Computed values

TM gives a neutral vacancy on the Zr sublattice (site 3 of 3) in Zr₃S₄Te₂ [P3m1] (36-atom cell) (remark: doubtful: the cell, or its vacuum, may be too small for this result) an average DOS within approximately ±0.4 eV of the Fermi level of 0.267 states/eV per atom.
GGA-PBEsol predicts that Sn substituting for Ge (8-fold site) in CaZn₄Ge₃ [P4/mmm] (1 in 12) has an average DOS within approximately ±0.4 eV of the Fermi level of 0.209 states/eV per atom.
r²SCAN+rVV10 predicts that a neutral Pd vacancy (next to 1 Au, 8 Pd and 3 Pt) in PtPd6Au2 [C2/m] (36-atom cell) has an average DOS within approximately ±0.4 eV of the Fermi level of 1.311 states/eV per atom.
LDA gives Cu substituting for Pd (site 3 of 3) in Fe₆CoPd₃Ni₂ [P4mm] (16.7% Cu) an average DOS within approximately ±0.4 eV of the Fermi level of 1.012 states/eV per atom, a spin polarization ratio near the Fermi energy of -54.46 %, a net μ_spin per cell of 39.91 μ_B and a maximum atom-resolved spin moment of 2.746 μ_B.
HSE gives a neutral vacancy on the W sublattice (8-fold site) in TaW₂Mo₄ [I4mm] (35-atom cell) an average DOS within approximately ±0.4 eV of the Fermi level of 0.460 states/eV per atom.
SCAN+rVV10 gives As substituting for Nb in D022 NbAl₃ [I4/mmm] (1 in 9) an average DOS within approximately ±0.4 eV of the Fermi level of 0.205 states/eV per atom.
HSE predicts that C substituting for N (next to 6 Mo) in TiMoAlN [P3̄m1] (1 in 8) has an average DOS within approximately ±0.4 eV of the Fermi level of 0.401 states/eV per atom.
vdW-DF predicts that Y substituting for La in La₃IrIn₃Sn₂ [P6̄2m] (11.1% Y) has an average DOS within approximately ±0.4 eV of the Fermi level of 0.424 states/eV per atom.
HSE predicts that SrNiSn₂Ge [I4mm] has an average DOS within approximately ±0.4 eV of the Fermi level of 0.266 states/eV per atom.
GGA-PBEsol gives a neutral Ti antisite on the Mn site in TiMo₂Mn [F4̄3m] (32-atom cell) an average DOS within approximately ±0.4 eV of the Fermi level of 0.745 states/eV per atom.
HISS predicts that Ga substituting for Al in Zr2Al2Si2C5 [R-3m] (25% Ga) has an average DOS within approximately ±0.4 eV of the Fermi level of 0.093 states/eV per atom.
r²SCAN gives Pt substituting for Ta in rock-salt TaC [Fm-3m] (1 in 16) an average DOS within approximately ±0.4 eV of the Fermi level of 0.336 states/eV per atom.
GAM gives W substituting for Nb in NbB₂ [P3̄m1] (1 in 18) an average DOS within approximately ±0.4 eV of the Fermi level of 0.321 states/eV per atom.
vdW-DF-cx gives Ca₃Pd₄Bi₂ [C2/m] an average DOS within approximately ±0.4 eV of the Fermi level of 0.365 states/eV per atom.
r²SCAN predicts that a neutral vacancy on the As sublattice in UAsS [P4/nmm] (24-atom cell) has an average DOS within approximately ±0.4 eV of the Fermi level of 0.815 states/eV per atom, a spin polarization ratio near the Fermi energy of 81.29 % and a maximum atom-resolved spin moment of 2.597 μ_B.
HSE12s predicts that a neutral Ti vacancy (15-fold site) in Ti6Ni7 [R-3m] (52-atom cell) has an average DOS within approximately ±0.4 eV of the Fermi level of 0.692 states/eV per atom.